(0001) InPa$_3$O$_8$ surface (R$\bar{3}$m) by r2SCAN+rVV10 (remark: may be polar) → surface energy 1.02 J/m²
(011) KPtGa$_2$ surface (P2$_1$/c) by r2SCAN+rVV10 (remark: perhaps lowered by a distortion) → surface energy 0.57 J/m²
(001) Li$_2$Hg$_3$Cd$_6$SnTe$_4$Se$_8$ surface (P$\bar{4}$) by r2SCAN+rVV10 → surface energy 0.34 J/m²
(211) germanium disulfide surface (I4$_1$/a) by r²SCAN → surface energy 0.14 J/m²
(201) Li$_4$Sc$_3$Zr$_7$Co$_8$Cu$_3$Sn$_6$Sb$_4$ surface (Cm), spin-unpolarized by r²SCAN (remark: may be polar) → surface energy 1.59 J/m²
Pb5HfSi4O15 (P1), (012) surface by r²SCAN → surface energy 0.48 J/m²
(100) NbW$_3$Mo$_2$ surface (Imma) by r²SCAN → surface energy 3.20 J/m²
(116) PtZn$_3$ surface (I4/mmm) by r²SCAN → surface energy 1.05 J/m²
(10$\bar{1}$2) Ti$_2$W$_2$AlC$_3$ surface (P6$_3$/mmc) by r²SCAN → surface energy 2.33 J/m²
(102) VNi$_2$Be surface (P4/mmm), spin-unpolarized by r²SCAN → surface energy 2.73 J/m²
(110) yttrium fluoroselenide surface (Cmcm) by r²SCAN → surface energy 0.54 J/m²
Sr7Nb2O12 (P2/c), (100) surface by r²SCAN → surface energy 0.79 J/m²
(20$\bar{2}$1) hexagonal nickel nitride surface, spin-unpolarized by r²SCAN → surface energy 1.83 J/m²
(310) cubic potassium tantalate surface by r2SCAN+rVV10 → surface energy 1.34 J/m²
(118) Ti$_3$AlGeSi$_4$ surface (I4$_1$/amd) by r²SCAN → surface energy 1.74 J/m²
(001) SrSnTe$_2$ surface (Pm) by r²SCAN → surface energy 0.32 J/m²
(0001) Ti$_3$Ge$_2$N$_6$ surface (R$\bar{3}$m) by r²SCAN → surface energy 0.06 J/m²
(0001) Sc$_3$CO$_2$ surface (P6$_3$/mmc) by r²SCAN → surface energy 0.81 J/m²
Y2Bi4O8Te (I4/mmm), (001) surface by r2SCAN+rVV10 → surface energy 0.43 J/m²
(0001) Ti$_2$Au$_2$BN surface (P$\bar{3}$m1) by r²SCAN → surface energy 0.86 J/m²
Hf3PbB4 (P-6m2), (0001) surface by r²SCAN → surface energy 1.44 J/m²
Li2ZnF4 (Cmmm), (130) surface by r²SCAN (remark: perhaps lowered by a distortion) → surface energy 0.31 J/m²
BaCaPd4Si4 (P4/mmm), (001) surface by r²SCAN → surface energy 0.82 J/m²
Ni3Pt3GeSi2 (P-62m), (11-21) surface, no spin by r²SCAN → surface energy 1.49 J/m²
OsSiAsP (Pnma), (100) surface by r²SCAN → surface energy 1.50 J/m²
(11$\bar{2}$) Al$_3$H$_4$F$_5$ surface (C2/c) by r²SCAN → surface energy 0.76 J/m²
(110) Ta$_2$Os$_5$Ga$_2$ surface (Cmcm) by r²SCAN → surface energy 2.60 J/m²
(0001) Pt$_2$In$_3$ surface (P$\bar{3}$m1) by r²SCAN → surface energy 0.94 J/m²
(001) La$_4$Cu$_3$Ge$_2$O$_6$ surface (C2/m) by r²SCAN → surface energy 0.38 J/m²
(130) BaSb$_2$Te$_4$ surface (Cmcm) by r2SCAN+rVV10 → surface energy 0.34 J/m²
LaCd12Zn3NTe15 (R3m), (11-20) surface by r²SCAN → surface energy 0.27 J/m²
Ti2ZnAl (P4/mmm), (001) surface by GGA-PBEsol → surface energy 2.03 J/m²